Zr₂CdIn₃ [Cmmm, No. 65] | r2SCAN meta-GGA | shear elastic modulus: 53 GPa | Young's modulus: 133 GPa
cubic LaSe (100) covered by hexagonal Ru₂B₃ (101̄1), fit 2 | r2SCAN+rVV10 | work of separation: 2.48 J/m^2 | minimum distance across the interface d_min: 2.46 angstrom | Φ(Ru₂B₃) − Φ(LaSe): 2.60 eV